DFT results

Mn2TiV in Fm-3m was studied in r²SCAN, where its color coordinate L* equals 77, its a* equals -1, its CIELAB b* equals 3 and its chroma (C*ab) equals 3.

Na3GeTe3 in P21/c was studied in r²SCAN+rVV10 shifted to the HSE06 gap, where its calculated excess of the optical onset over the energy gap equals 0.03 eV, its photon energy hν at the 10 per micron onset of direct absorption equals 2.40 eV, its direct optical absorption coefficient α at λ = 589 nm equals 1.2 per μm and its theoretical maximum power conversion efficiency of a 0.5 μm thick solar cell from direct absorption equals 20.3 %.

LuPd5As in P4/mmm was studied in r²SCAN, where its absorption cross section per particle volume (C_abs/V) for a small sphere immersed in water, 400 to 700 nm equals 16 μm²/μm³ and its absorption cross section per particle volume (C_abs/V) for a small sphere immersed in water, 700 to 1350 nm equals 2.5 μm²/μm³.

Within r²SCAN, HfNa4O4 in P-1 is found to have a convex hull distance ΔE_hull of 45 meV/atom, a cohesion energy of 4.75 eV per atom, a density of 4.12 g/cm3 and a heat of formation with spin-orbit effects included of -2.306 eV per atom.

CeLi3Np2Se6 in C2/m was studied in r²SCAN, where its mean atomic volume equals 25.0 Å^3/atom.

In the lab, Bi2O3 (α, monoclinic, P21/c) shows a band gap of 2.8 eV. In the lab, Bi2O3 (β, tetragonal, P-421c) shows a band gap of 2.58 eV. Within HSE, Bi2O3 in R-3c is found to have a calculated minimum direct band gap of 3.70 eV, a calculated band gap in the presence of spin-orbit coupling of 2.99 eV and a calculated minimum direct band gap with spin-orbit coupling of 3.43 eV.

LaPu2Te6Tl3 in C2/m was studied in r²SCAN+rVV10, where its mean atomic volume equals 36.1 Å^3/atom.

Within r²SCAN+rVV10, Cd2Sb3I in C2/c is found to have an electron occupation of the 4d subshell per cadmium atom of 10, a centroid of the occupied Cd 4d PDOS (E_VBM = 0) of -8.48 eV, an electron occupation of the 5s subshell per antimony atom of 1.8, a centroid of the occupied Sb 5s PDOS (E_VBM = 0) of -8.82 eV, an electron occupation of the 5p subshell per antimony atom of 3.6 and a centroid of the occupied Sb 5p PDOS (E_VBM = 0) of -2.18 eV.

GaRu5Sc2Si2 in P4/mbm was studied in r²SCAN, where its calculated energy gap equals 0.00 eV.

Within r²SCAN+U, Cu2F8TlZr in C2/m is found to have a magnitude of the Cu spin magnetic moment with spin-orbit coupling of 0.41 μB and a total spin magnetic moment with spin-orbit coupling of 0.99 μB per formula unit.

Al5Co4Cr in P4/mmm was studied in r²SCAN, where its minimum cobalt–aluminum bond distance d_min equals 2.45 Å and its minimum chromium–aluminum bond distance d_min equals 2.73 Å.

ZrZn2 in P6/mmm was studied in r²SCAN, where its color coordinate L* equals 74, its a* equals 0.00, its CIELAB b* equals 5 and its chroma (C*ab) equals 5.

Ba2ZnIn2 in C2/m was studied in r²SCAN, where its interband part of Im ε(ω) at a photon energy of 0.5 eV equals 50, its interband part of Im ε(ω) at a photon energy of 0.75 eV equals 32, its interband part of Im ε(ω) at a photon energy of 1 eV equals 22, its interband part of Im ε(ω) at a photon energy of 1.25 eV equals 18, its interband part of Im ε(ω) at a photon energy of 1.5 eV equals 19 and its interband part of Im ε(ω) at a photon energy of 2 eV equals 16.

NpCoC2 in Amm2 was studied in r²SCAN, where its average Bader charge of Np equals 1.72 e, its average Bader charge of Co equals 0.19 e and its average Bader charge of C equals -0.95 e.

Within r²SCAN, ZrZn2Ga3 in Cmmm is found to have an electric field gradient (EFG) Vzz at zirconium nuclei of 1.02 ×10²¹ V/m², a Zr quadrupolar asymmetry parameter ηQ of 0.21, a Zr NQCC (absolute value) of 4.34 MHz, a highest nuclear quadrupole resonance frequency of zirconium of 1.29 MHz, an electric field gradient (EFG) Vzz at zinc nuclei of -1.32 ×10²¹ V/m² and a Zn quadrupolar asymmetry parameter ηQ of 0.82.

BaPtGeSi2 in I4mm was studied in r²SCAN, where its E_f equals -0.66 eV per atom.

Ga2Pd3 in R-3m was studied in r²SCAN, where its E_f equals -0.61 eV per atom.

Within r²SCAN+rVV10 shifted to the HSE06 gap, Ba3S5Ti in I4/mcm is found to have a n⊥c (λ = 589 nm) of 2.55 and an index of refraction for c-polarized light (589 nm) of 2.64.

Within r²SCAN+U, γ-LiO5V2 is found to have a largest local spin moment inside an integration sphere of 0.63 μB and an E(best non-AM order) − E(best AM order) of -4.7 meV per magnetic atom.

CsF6Rb2Zn in P2_1/c was studied in r²SCAN, where its net magnetization equals 0.10 Bohr magnetons per atom.

Hf2N6Ti3Zr in C2/m was studied in r²SCAN, where its spectral reflectance R(λ) at 450 nm equals 44 %, its spectral reflectance R(λ) at 550 nm equals 77 %, its spectral reflectance R(λ) at 633 nm equals 86 % and its spectral reflectance R(λ) at 650 nm equals 87 %.

Within r²SCAN+rVV10, CuO7Se2V in P2_1/c is found to have an elastic constant C44 of 56.8 GPa, an elastic constant C55 of 17.4 GPa, an elastic constant C66 of 11.9 GPa, an elastic constant C15 of -2.0 GPa, an elastic constant C25 of 1.4 GPa and an elastic constant C35 of -12.5 GPa.

Within r²SCAN+rVV10, CeKNaSe3 in P2_1/m is found to have an electron effective mass along the b axis of 22 m_e.

BaCa4Co2N4 in P4/ncc was studied in r²SCAN, where its average Bader volume of Ba equals 29.5 Å³, its average Bader volume of Ca equals 14.1 Å³, its average Bader volume of Co equals 22.3 Å³ and its average Bader volume of N equals 19.7 Å³.

Within r²SCAN, CNO2Sc4 in I4/mmm is found to have a shear modulus μ of 152 GPa, a Young's modulus of 361 GPa, a Poisson's ratio of 0.19, a density of 4.31 g/cm3, a bulk modulus of elasticity of 194 GPa and a universal elastic anisotropy (AU) of 0.01.

Within r²SCAN+U, Fe2O7Y2 in Fd-3m is found to have an average Bader charge of Y of 2.26 e, an average Bader charge of Fe of 2.00 e and an average Bader charge of O of -1.22 e.

CoO7Rb2V2 in P-42_1m was studied in r²SCAN+U, where its Co local moment equals 2.50 μB.

Within r²SCAN, Y3CuGeS7 in P63 is found to have an electron occupation of the 4d subshell per yttrium atom of 1.7, an electron occupation of the 3d subshell per copper atom of 9.7, a centroid of the occupied Cu 3d PDOS (E_VBM = 0) of -1.77 eV, an electron occupation of the 4s subshell per germanium atom of 1.2, a centroid of the occupied Ge 4s PDOS (E_VBM = 0) of -10.38 eV and an electron occupation of the 4p subshell per germanium atom of 2.2.

Within r²SCAN, Al2Hf4In5 in P2/m is found to have a color coordinate L* of 79, an a* of 0.00, a CIELAB b* of 2 and a chroma (C*ab) of 2.

Mg3Pd2Rh in P-3m1 was studied in r²SCAN, where its shear modulus μ equals 61.1 GPa, its Young's modulus equals 155 GPa, its Poisson's ratio equals 0.27, its density equals 7.06 g/cm3, its bulk modulus of elasticity equals 114 GPa and its universal elastic anisotropy (AU) equals 0.13.

Within r²SCAN, Ag3Ca2In5 in Cmc2_1 is found to have an E_f of -0.35 eV per atom.

Within r²SCAN, Ag5AlMg4 in P4/mmm (remark: metallic, and in good metals electrons carry most of the heat) is found to have a Pugh's ratio B/G of 2.39, a vl of 4.38 km/s, a shear sound velocity of 2.27 km/s, a Debye sound velocity vD of 2.54 km/s, a Debye characteristic temperature of 291 K and a minimum lattice thermal conductivity κ_min of 0.73 W m⁻¹ K⁻¹.